Computed values

Within PBEsol, diffusion of the pair of substitutional Sn and a vacancy on Al sites along the Σ5 (310)[001] symmetric tilt grain boundary in θ-CuAl2 (remark: not checked against measurements) is found to have a segregation energy relative to the same defect in bulk CuAl2 (negative = favourable) of -1.09 eV.